DFT results

| compound | system | method | remark | energy relative to the polar Pca21 phase [meV per formula unit] |
|---|---|---|---|---|
| antipolar orthorhombic (Pbca) HfO2 with La on 12.5% of the cation sites, Ce on 6.25% of the cation sites and compensating vacancies on 3.12% of the O sites | stress-free, one quasi-random Hf26La4Ce2O62 cell | LDA | not checked against measurements; the polar phase is strongly distorted | 6.7 |
| B-substituted Pbca HfO₂ (antipolar orthorhombic), B/(all cations) = 6.25%, compensating O vacancy site fraction = 1.56% | fully relaxed Hf₃₀B₂O₆₃ supercell, one special quasi-random structure | HSE06 on r2SCAN+rVV10 geometries | not checked against measurements | 3.4 |
| m-ZrO₂ (space group P21/c) with substitutional Gd at 6.25% and Si at 3.12% of cation sites plus charge-compensating vacancies at 1.56% of O sites | fully relaxed Zr₂₉Gd₂SiO₆₃ supercell, one special quasi-random structure | HSE06 on r2SCAN+rVV10 geometries | not checked against measurements | -51.3 |
| P42/nmc tetragonal ZrO₂, Bi on 18.8% of cation sites, compensating O vacancies on 4.69% of O sites | fully relaxed Zr₂₆Bi₆O₆₁ supercell, one special quasi-random structure | PBEsol | the same calculation in r2SCAN+rVV10 missed its lab check; a more distorted form of the stress-free polar phase is lower | -30.8 |